Simulation summary

[r2SCAN+rVV10] ZnSiAs2(100) grown on cubic ZnS(100), lattice match 2 (remark: not checked against measurements): barrier height for holes going from ZnSiAs2 to ZnS = 0.97 eV, barrier height for electrons going from ZnS to ZnSiAs2 = -0.41 eV